DFT results

| Formula | Symmetry | System | Method | Remark | Result |
|---|---|---|---|---|---|
| clean Mo(110) vs. amorphous SiO2 with 4.1 OH/nm² | - | initial uptake of MoO2Cl2 after the inhibitor hexamethyldisilazane (100 Pa; a layer with a one-molecule gap in each cell wherever it stays), p_precursor = 10 Pa | transition-state theory on rev-vdW-DF2//r²SCAN+rVV10 (no better than guessing on published processes) | this method missed its lab check on sticking probabilities; first steps on ideal surfaces, not a film's selectivity; one patch of a glass that a learned potential made; the reference surface relaxed to a lower form; the slab has a lower form; this approach missed its lab check on selectivity | log10 of the Mo(110)/SiO2 uptake rate ratio at 250 °C 7.5 |
| a-Al2O3 (7.2 OH/nm²) | - | reaction O-H* + MoCl5 → O-MoCl4* + HCl at a full inhibitor layer of iodoethane (bound by EtI + H* → C2H5* + HI; 4.5 per nm²), lateral cell area 1.11 nm², under 10 Pa of gas | transition-state theory on HSE06-D3(BJ)//r²SCAN+rVV10 | not checked against measurements; from a constrained structure, not a true saddle; one patch of a glass that a learned potential made; the slab has a lower form; with estimated vibrations | log10(r_net / s⁻¹) per site at 250 °C, competing reactions neglected -5.6; log10(r_net / s⁻¹) per site at 400 °C, competing reactions neglected -4.9; log10(r_net / s⁻¹) per site at 550 °C, competing reactions neglected -4.4 |
| amorphous InGaZnO4 (cooled at 3 K/ps) | - | O atom (bonded to 3 Ga and 1 Zn; 3.45 Å from the defect) at an O vacancy holding one H (charge -1; as H on metal; the missing O was bonded to 2 In and 1 Ga; nearest metals Ga at 1.7 Å, In at 1.8 Å, In at 2.2 Å, Ga at 3.3 Å and Zn at 3.5 Å) | r²SCAN | such values missed their lab check; a learned potential made the glass; it may ionize in a larger cell; metals trap two of the electrons, and in HSE06 such forms are almost never as stable as charge +1 | ¹⁷O quadrupolar coupling constant C_Q 2.22 MHz; η (EFG) 0.43 |
| a-SiO2 (4.1 OH/nm²) | - | Mo(CO)6 adsorbed on a full inhibitor layer of CF3COOH (bound by CF3COOH + OH* → C2O2F3* + H2O; 3.4 per nm²), less one molecule per cell,, lateral cell area 1.45 nm², under 10 Pa of gas | transition-state theory on rev-vdW-DF2//r²SCAN+rVV10 | not checked against measurements; one patch of a glass that a learned potential made; the slab has a lower form; with estimated vibrations | log10 of the fractional coverage of physisorbed or chemisorbed intact molecules in equilibrium with the gas at 250 °C, not counting reactions -8.6 |
| amorphous oxide with a metal composition of In:Ga:Zn = 1:2:1 | - | In atom (bonded to 7 O at 2.08 to 2.60 Å), defect-free, melt-quenched sample 2 | r²SCAN with semicore states | such values missed their lab check, which had only other elements; a learned potential made the glass | ¹¹⁵In C_Q 190 MHz |
| ZnCl2···SiH3 pre-reaction complex for gas-phase abstraction leading to ZnCl + SiH3Cl | - | calculated as a doublet | r²SCAN-D4//ωB97X-D3(BJ) | not checked against measurements | ΔH(298 K) relative to separated reactants -39.5 kJ/mol |
| the reaction CH3NHCHCH2* → CH3NHCCH2* + H* on Rh(111) | - | - | r²SCAN+rVV10//rev-vdW-DF2 | the same calculation in rev-vdW-DF2 missed its lab check; the slab's lower magnetic state isn't used | activation energy from the adsorbed reactant 0.55 eV; apparent activation energy relative to the gas-phase reactant -1.76 eV |
| the reaction CH3C(CH2)(CH3)N* → CH3C(CH3)N* + CH2* on Mo(321) | - | - | harmonic transition-state theory on RPBE//rev-vdW-DF2 | - | log10 kf(200 °C) in s⁻¹ 7.1; log10 kf(300 °C) in s⁻¹ 8.2; log10 kf(400 °C) in s⁻¹ 9.1; 300 °C reverse rate constant per site at unit coverages, log10(k/s⁻¹) 6.4 |
| clean Si(001)-2×1 with a single Sn atom immediately beneath the site | - | reaction SiH4(g) → SiH3* + H* (dissociative adsorption) at the two atoms of one dimer (bare Si and bare Si), 2.36 nm² surface cell | HSE06-D3(BJ)//r²SCAN+rVV10 | r2SCAN+rVV10 missed its lab check on barriers | ΔE‡ (from the adsorbed state) 0.23 eV; TS energy vs. separated reactants -0.23 eV; ΔE‡_rev 2.08 eV |
| amorphous gallium zinc oxide with an atomic Ga:Zn ratio of 1:2 | - | Zn atom (bonded to 3 O and 1 H; to 4 O without the defect; 1.87 Å from the defect) at an O vacancy holding two H (charge +2; as one H on metal and a hydroxyl; the missing O was bonded to 1 Ga and 3 Zn; nearest metals Ga at 1.9 Å, Zn at 1.9 Å, Zn at 2.1 Å, Zn at 2.8 Å and Zn at 3.3 Å) | LAK on r²SCAN geometries | such values missed their lab check; a learned potential made the glass | electric quadrupole interaction constant C_Q(⁶⁷Zn) 42.2 MHz |
| zinc-blende gallium phosphide | F-43m | substitutional O on the P site, charge +1, atom: Ga with 3 P at 2.30 Å, 3.1 Å from the defect | r²SCAN | - | Ga Bader charge q (ground state) 0.78 e; shift in the QTAIM atomic charge of Ga from its value in the defect-free crystal -0.02 e |
| clean Ru(0001) | - | reaction [C2H3O2]* + Ru(cymene)(chd) → [C2H3O2]Ru(cymene)* + chd (Ru(cymene)(chd) = (1,3-cyclohexadiene)(p-cymene)ruthenium) at a full inhibitor layer of acetic acid (bound by AcOH → C2H3O2* + ½ H2; 7.6 per nm²), less one molecule per cell,, 1.57 nm² supercell | r²SCAN+rVV10 | a spectator ligand has slipped on or left its metal; an unconfirmed saddle | Ru–O distance between the reacting atoms in the transition state 2.12 Å; reacting Ru-C distance at the transition state, shortest of 4 2.18 Å; reacting Ru-C distance at the transition state, longest of 4 3.04 Å |
| gaseous W(NtBu)2 | - | name: bis(tert-butylimido)tungsten | r²SCAN-D4//ωB97X-D3(BJ) | - | triplet energy relative to the singlet (without ZPE) 0.25 eV |
| Zn and Si co-doped wurtzite GaN (8.33% and 8.33% of cation sites, respectively) | - | film orientation (0001), 0% biaxial strain, Ga40Zn4Si4N48 simulation cell, one quasi-random structure | LDA | not checked against measurements | a lattice parameter 3.138 Å; cell length c 5.123 Å |
| Si(111) covered by 1 ML H (one per top Si atom) | - | etch step (*Si)SiH3 + H2O(g) → *SiH + SiH3(OH)(g) (H2O breaking the last Si-Si back bond), 1.15 nm² surface cell | RPBE//r²SCAN+rVV10 | not checked against measurements | energy of adsorption before the reaction step (negative if bound) 0.06 eV; reaction energy at infinite separation of both reactants and products -0.55 eV; reaction energy from the separated reactants to the adsorbed products, before desorption -0.40 eV; energy of the desorbed gaseous product relative to its adsorbed state -0.14 eV |
| H interstitial in amorphous In-Zn-O (In:Zn = 1:5) | - | - | HISS | a learned potential made the glass; not checked against measurements; some of its traps are shallow in r2SCAN, and may ionise in a larger cell | σ[E(OH + 2 adjacent trapped e⁻) − E(hydride)] across sites for q = -1 0.43 eV |